Computed values

α-quartz SiO2, Zn interstitial migration, path: the lowest for long-range travel along one line, charge 0
functional: r2SCAN meta-GGA
remark: a rival form or path lies close; not checked against measurements
Em(ΔV/V0 = -1.5%, hydrostatic strain): 0.174 eV
Em(ΔV/V0 = +1.5%, hydrostatic strain): 0.122 eV
hopping barrier for (001) biaxial strain of -2%: 0.263 eV
hopping barrier for (001) biaxial strain of +2%: 0.069 eV
activation energy for migration in the most favorable orientation, uniaxially stressed along [100] to -1% strain: 0.166 eV
activation energy for migration in the most favorable orientation, uniaxially stressed along [100] to +1% strain: 0.137 eV

antipolar orthorhombic Pbca HfO2 with cation fractions of 3.12% yttrium and 3.12% tantalum, σ = 0, single SQS configuration, Hf30YTaO64
functional: r2SCAN meta-GGA
remark: not checked against measurements
theoretical bandgap energy (counting any defect levels): 4.27 eV

stepped 4H-SiC(000-1) surface with bilayer steps, H-terminated except at the reaction site, reaction SiH2Cl* + H* → SiH2* + HCl(g) (elimination from an adsorbed fragment; the group's Cl leaves with the other site's H, and its Si atom bonds to that site) at an atom of a step's edge and the lower terrace's nearest (Si-SiH2Cl and C-H), periodic surface cell, 2.62 nm²
functional: r2SCAN+rVV10
net charge of the reacting C atom from Bader analysis of the transition state: -2.52 e
net charge of the reacting H atom from Bader analysis of the transition state: 0.29 e
net charge of the reacting Si atom from Bader analysis of the transition state: 1.89 e
net charge of the reacting Cl atom from Bader analysis of the transition state: -0.64 e

Si (space group Fd-3m), recoiling Si atom, bonded to 4 Si, 144-atom cell at 0 K, kicked along [0.84 -0.49 -1], 15° from pointing at a bonded neighbour, on a line that passes 0.6 Å from the Si atom 2.3 Å ahead, one trajectory after a recoil of 14.3 eV
functional: r2SCAN molecular dynamics
potential energy relative to the perfect crystal at 3.43 fs: 1.00 eV
potential energy relative to the perfect crystal at 5.83 fs: 3.20 eV
potential energy relative to the perfect crystal at 8.54 fs: 6.49 eV
potential energy relative to the perfect crystal at 12.2 fs: 7.40 eV
potential energy relative to the perfect crystal at 17.53 fs: 4.10 eV
potential energy relative to the perfect crystal at 25.08 fs: 4.70 eV

3-layer stack of H-MoTe2 in AbA BcB CaC stacking, sites labeled bottom to top, uppercase for anions, carriers induced equally by top and bottom gates, Fermi-Dirac occupations at 300 K, frozen geometry
functional: rev-vdW-DF2
remark: not checked against measurements
share of the doped holes in layer 1 from the bottom at p2D = 0.3×10¹³ cm⁻²: 0.08
share of the doped holes in layer 2 from the bottom at p2D = 0.3×10¹³ cm⁻²: 0.44
share of the doped holes in layer 3 from the bottom at p2D = 0.3×10¹³ cm⁻²: 0.48
proportion of carriers residing in layer 1 from the bottom for a total sheet electron density of 0.3×10¹³ cm⁻²: 0.41
proportion of carriers residing in layer 2 from the bottom for a total sheet electron density of 0.3×10¹³ cm⁻²: 0.44
proportion of carriers residing in layer 3 from the bottom for a total sheet electron density of 0.3×10¹³ cm⁻²: 0.15

splitting of surface-bound SiHCl2 into surface-bound SiCl2 and one hydrogen adatom on the molybdenum/silicon-terminated (110) face of tetragonal MoSi2
functional: harmonic transition-state theory on rev-vdW-DF2
remark: this method missed its lab check on barriers
200 °C forward rate constant, log10(k/s⁻¹): 10.0
300 °C forward rate constant, log10(k/s⁻¹): 10.6
400 °C forward rate constant, log10(k/s⁻¹): 11.1
log10 of the backward rate constant in site⁻¹ s⁻¹ at 300 °C and unit coverages: 11.4

bare Ru(0001), reaction Ru(C6H6)(chd) → Ru(chd)* + C6H6* (Ru(C6H6)(chd) = (benzene)(1,3-cyclohexadiene)ruthenium) at a full inhibitor layer of bis(dimethylamino)dimethylsilane (bound by SiMe2(NMe2)2 → SiC6H17N2* + ½ H2; 1.9 per nm²), 1.57 nm² cell, gas at 10 Pa
functional: transition-state theory on r2SCAN+rVV10
remark: not checked against measurements; a higher saddle may lie on the way; an unconfirmed saddle; the inhibitors move aside, over an unknown barrier; the product can fall back, so it assumes a further step that takes 1 s; with estimated vibrations
log₁₀ of the net reaction rate per surface site (s⁻¹) at 150 °C, side reactions ignored: -4.7
log₁₀ of the net reaction rate per surface site (s⁻¹) at 250 °C, side reactions ignored: -5.1
log₁₀ of the net reaction rate per surface site (s⁻¹) at 350 °C, side reactions ignored: -6.5

gaseous W(OSiH2OSiH2F)F5
functional: ωB97X-D3(BJ)
dipole moment μ: 2.33 D

H-adsorbed Al(111) (θ = 29.0 H/nm², initially adsorbate-free surface), 0.83 nm^2 surface supercell
functional: r2SCAN+rVV10
remark: a rebuilt layer, which a real surface needn't reach
initial mean bond distance to back-bonded Al neighbors, intact bonds, for surface Al that takes up 1 added H: 2.830 Å
mean Al–Al back-bond length after modification, intact back bonds of surface Al bonded to 1 added H: 2.854 Å

low-density amorphous structure of InGaZnO4 at 5.24 grams per cubic centimetre, O atom (of a hydroxyl; neighbours Ga at 1.85 Å (which has 4 O), Zn at 2.04 Å (3 O); H at 0.984 Å; 0.98 Å from the defect) at interstitial H (charge -1; as a hydroxyl; nearest metals Ga at 2.3 Å, Zn at 2.6 Å, Ga at 2.7 Å, Ga at 3.0 Å and In at 3.6 Å)
functional: r2SCAN meta-GGA
remark: not checked against measurements; a learned potential made the glass; metals trap two of the electrons, and in HSE06 such forms are almost never as stable as charge +1; without the cell's charged background, about 0.2 eV higher per unit of positive charge; with the core hole its sign may differ
initial-state O 1s core-level shift (CLS) from the mean O binding energy in the defect-free film: 0.87 eV
initial-state chemical shift of the O 1s XPS binding energy from the same atom's defect-free value: 0.74 eV

the aqueous reaction HF + Ge(SiH3)3(OSiH3) → GeF(SiH3)2(OSiH3) + SiH4, undissociated molecules at 1 mol/L in pure water, no explicit solvent
functional: r2SCAN-D4/SMD//B3LYP-D4
remark: checked against only a few measurements; the continuum hydrates HF too weakly
Gibbs free energy change for the reaction at 25 °C: -52.0 kJ/mol

gas-phase reaction WOI → WI + O
functional: ωB97M(2)//PBE0-D3(BJ)
remark: not checked against measurements
reaction enthalpy at 298 K: 742.5 kJ/mol

a-In–Ga–Zn–O with cation ratio In:Ga:Zn = 1:3:2, O atom (bonded to 2 Ga and 1 Zn; 2.87 Å from the defect) at an O vacancy holding one H (charge +1; as H on metal; the missing O was bonded to 1 In, 1 Ga and 2 Zn; nearest metals Ga at 1.7 Å, Zn at 2.1 Å, Zn at 2.3 Å, In at 2.8 Å and Ga at 3.5 Å)
functional: r2SCAN meta-GGA
remark: not checked against measurements; a learned potential made the glass; without the cell's charged background, about 0.2 eV higher per unit of positive charge; with the core hole its sign may differ
initial-state O 1s core-level shift (CLS) from the mean O binding energy in the defect-free film: 0.15 eV
initial-state chemical shift of the O 1s XPS binding energy from the same atom's defect-free value: -0.07 eV

zincblende Ga0.75Sc0.25N with 16.7% La cation substitution, σ = 0, single SQS configuration, Ga28Sc12La8N48
functional: GGA-PBEsol
remark: not checked against measurements
ΔE vs. wurtzite (B4): 46.6 meV per formula unit

gas-phase dissociation Mo(CO)(PMe3) → Mo(CO) + PMe3
functional: B2GP-PLYP-D3(BJ)//ωB97X-D3(BJ)
remark: not checked against measurements; spin-contaminated
bond dissociation energy at 0 K: 2.05 eV

Mo2N (space group I4_1/amd, #141), isolated [100] wire in vacuum, 0.46 nm in diameter,, wire stoichiometry Mo4N2, 6 atoms in the 1D unit cell
functional: RPBE on rescaled r2SCAN geometries
remark: run without spin, though it may be magnetic
DOS at EF: 1.07 states/(eV atom)

free pair of neutral neon and thallium atoms, energies in the center-of-mass system, collision at zero impact parameter, lowest state found
functional: scalar-relativistic PBE0
remark: not checked against measurements; lacks spin-orbit coupling, which matters here
r_min(E = 1 eV): 2.151 Å
r_min(E = 3 eV): 1.860 Å
r_min(E = 10 eV): 1.554 Å
r_min(E = 30 eV): 1.291 Å
r_min(E = 100 eV): 1.012 Å

clean TiN(100) surface, reaction [C6H6N]* + TiCl4 → Cl* + [C6H6N]TiCl3 at a full inhibitor layer of aniline (bound by aniline → C6H6N* + ½ H2; 4.5 per nm²), 1.78 nm² surface unit cell, gas-phase pressure of 10 Pa
functional: transition-state theory on r2SCAN+rVV10
remark: not checked against measurements; from a constrained structure, not a true saddle; its electronic state is in doubt; the true top may be higher; with estimated vibrations
kB T² d ln k/dT for the reaction from the adsorbed state at 250 °C: 2.30 eV
log10 of the pre-exponential factor for the reaction from the adsorbed state in s⁻¹ at 250 °C: 11.1
log10(k/s⁻¹) from the adsorbed state at 250 °C: -11.1

Ga vacancy with added 2 H near the interface of amorphous SiO2 on amorphous InGaZnO4, within non-crystalline InGaZnO4, 2.6 Å from interface no. 1
functional: HISS
remark: one site in one model; includes a wider rearrangement of the stack; not checked against measurements
passivation energy gain relative to 2 free H atoms (positive = bound), for charge +1 both with and without the added atoms: 10.46 eV
passivation energy gain relative to 2 free H atoms (positive = bound), for charge -1 both with and without the added atoms: 9.76 eV
binding energy against dissociation into 2 free H atoms (positive = bound), at EF = EV + Eg/2 of amorphous InGaZnO4: 9.83 eV
total binding energy with respect to 2 isolated H atoms (positive = stable), Fermi level at the a-InGaZnO4 conduction band edge: 6.97 eV

gaseous As(OEt)3, name: triethoxyarsine
functional: B2GP-PLYP-D3(BJ)//ωB97X-D3(BJ)
remark: not checked against measurements
vertical IE: 9.44 eV
adiabatic ionisation energy: 8.63 eV

β-Si3N4(0001) with 6.0 NH2 and 6.0 NH per nm², etch step (*N)2(*NH)GeF + HCl(g) → (*N)2GeClF···*NH2 (HCl adding across the Ge-N back bond (to *NH); Ge in place of the reacting Si atom), 1.50 nm² cell
functional: rev-vdW-DF2//r2SCAN+rVV10
remark: not checked against measurements; a proton is already shared or passed in the adsorbed state
adsorption energy ΔE_ads of the unreacted species (more negative = more strongly bound): -0.95 eV

ordered Hf0.5Zr0.5O2 (space group Pc, #7), Y-vacancy pair (Y_Zr–V_O), polar orthorhombic, layer-by-layer Hf/Zr ordering on (001), defect charge +1, O site (nearest neighbors: 2 Zr at 2.04–2.16 Å, 1 Hf at 2.13 Å)
functional: r2SCAN meta-GGA
remark: such values missed their lab check
initial-state O 1s core-level binding energy shift relative to the pristine crystal for an atom 3.7 Å from the defect center: 0.20 eV
initial-state O 1s core-level binding energy shift relative to the pristine crystal for an atom 4.6 Å from the defect center: 0.28 eV
initial-state O 1s core-level binding energy shift relative to the pristine crystal for an atom 4.8 Å from the defect center: 0.41 eV
initial-state O 1s core-level binding-energy shift relative to the perfect crystal (single atom 4.9 Å from the defect center, lower value of the 2 inequivalent sites at that distance): 0.33 eV
O 1s BE shift vs. defect-free bulk in the initial-state approximation (single atom 4.9 Å from the defect centre, higher-valued of 2 environments at this distance): 0.42 eV

organosilicate glass (SiCOH) with CH2 as a quarter of its bridges (modelled as Si32C16O48H32), one H2O molecule, at one cell's bottleneck, in a ring of 8 Si, 2 C and 6 O atoms, centred 1.51 Å from the nearest atom of the undisturbed glass, closest contact H to O 1.78 Å
functional: PBE0-D3(BJ) on r2SCAN+rVV10 geometries
remark: not checked against measurements; the glass is a bond-switching model
Ea for permeation (highest transition state on the easiest route through the glass vs. the free gas): 0.08 eV
diffusion activation energy ED (maximum along the most favourable pathway through the glass, measured from the most stable site): 0.55 eV

bixbyite In2O3, C-for-O substitution
functional: r2SCAN with HSE06 band edges
remark: a further charge may be stable
highest thermodynamically stable charge state: 4 e
lowest thermodynamically stable charge state: 3 e

fcc Cs, structure optimized with r2SCAN
functional: GGA-PBEsol
ρ₀λ product (constant mean free path approximation): 31.9 ×10⁻¹⁶ Ω m²

rutile SnO2 (space group P42/mnm), Ga on Sn's site, charge 0, spin 1/2, about C2v symmetry, nucleus: O with 2 Sn at 2.19 Å and 1 Ga at 2.20 Å, with the most spin
functional: PBEsol on HSE06 geometries
¹⁷O A_iso: -16.0 MHz
A_dip(¹⁷O) (A∥ = A_iso + 2A_dip): -64.6 MHz
¹⁷O NQCC: -2.60 MHz
site spin magnetisation (Voronoi-cell integration): 0.454 electrons

free pair of neutral scandium and selenium atoms, energies in the center-of-mass system, collision at zero impact parameter, lowest state found
functional: scalar-relativistic CCSD(T)
remark: not checked against measurements
r_min(E = 1000 eV): 0.538 Å
r_min(E = 3000 eV): 0.3727 Å

gas-phase reaction Ru(C6H6)(chd) → Ru(chd) + C6H6, chd: 1,3-cyclohexadiene
functional: RPBE//PBE0-D3(BJ)
remark: not checked against measurements
reaction enthalpy at 298 K: 229.2 kJ/mol

the reaction Ti(N(CH3)2)3(Cp)* + H* → Ti(N(CH3)2)2(Cp)* + HN(CH3)2* on Si-terminated C49-TiSi2(021) (axes a < c < b)
functional: harmonic transition-state theory on rev-vdW-DF2
remark: this method missed its lab check on barriers; the saddle is only one stage's, and another may be higher; DFT didn't follow the whole path
log10 of the forward rate coefficient in s⁻¹ per surface site at 200 °C, for unit coverages of the reactants: -0.7
log10 of the forward rate coefficient in s⁻¹ per surface site at 300 °C, for unit coverages of the reactants: 1.6
log10 of the forward rate coefficient in s⁻¹ per surface site at 400 °C, for unit coverages of the reactants: 3.3
log10 of the backward rate constant in site⁻¹ s⁻¹ at 300 °C and unit coverages: -5.5

Si0.5Ge0.5(100)-(2×1), with one H on each dimer atom versus amorphous SiO2 with 4.1 OH per nm², initial uptake of Mo(CO)6 with no inhibitor, at 10 Pa precursor
functional: transition-state theory on optB88-vdW//r2SCAN+rVV10 (no better than guessing on published processes)
remark: r2SCAN+rVV10 missed its lab check on sticking probabilities; first steps on ideal surfaces, not a film's selectivity; one patch of a glass that a learned potential made; the slab has a lower form; this approach missed its lab check on selectivity
log10 of the uptake rate on H-terminated SiGe over that on SiO2 (150 °C): -6.2
log10 of the uptake rate on H-terminated SiGe over that on SiO2 (250 °C): -4.7
log10 of the uptake rate on H-terminated SiGe over that on SiO2 (350 °C): -3.8

AlFI2 on the Al-terminated (110) surface of Al3Ta
functional: r2SCAN+rVV10//rev-vdW-DF2
remark: the same calculation in rev-vdW-DF2 missed its lab check on binding energies
free energy of adsorption with harmonic vibrational contributions at 200 °C and 10 Pa: -1.45 eV
free energy of adsorption with harmonic vibrational contributions at 300 °C and 10 Pa: -1.18 eV
free energy of adsorption with harmonic vibrational contributions at 400 °C and 10 Pa: -0.90 eV

aqueous cleavage of the Si-O bond of Si(CH3)2-O in the ring Si(CH3)2O(SiH2O)2 (a cluster model of a low-k organosilicate) by water, in neat water with 3 additional explicit waters, direct route without adduct formation
functional: ωB97M-V/SMD//B3LYP-D4
remark: this method missed its lab check
ΔG(separated reactants → reactant complex) at 25 °C: 25.4 kJ/mol
ΔG(separated reactants → TS, 25 °C) for concerted Si–O bond formation and cleavage with 4 H transfers: 131.5 kJ/mol
Gibbs energy ΔG of the post-reactive complex relative to the reactants at infinite separation (25 °C): 12.2 kJ/mol